OFR2 gives As1 O4 P1 (space group No. 63) an enthalpy of formation of -1.63 eV per atom.

As measured, AgAlS2 (chalcopyrite, I-42d) at ambient pressure has a refractive index of 2.3. PBEsol gives chalcopyrite silver aluminum sulfide (space group No. 122) (under 1 GPa pressure) a lowest zone-centre optic mode frequency (negative when imaginary) of 31.62 cm^-1, a relative permittivity εr (electronic contribution, averaged over directions) of 6.166, a long-wavelength index of refraction (isotropic average) of 2.483 and a birefringence Δn (ne − no) of -0.072.

EAM (force field) gives TaPd (space group P4/nmm) (remark: doubtful: it relaxed to a cell whose proportions differ from the given one's by over 8%) a lowest zone-centre optic mode frequency (negative when imaginary) of 114.3 cm^-1.

PET-OMAD-S (machine-learned potential) predicts that As2 Ga5 P2 Sb1 (space group No. 160) (biaxial ε∥ = +0.5%, (101̄0) plane) has a lowest zone-centre optic mode frequency (negative when imaginary) of 37.64 cm^-1.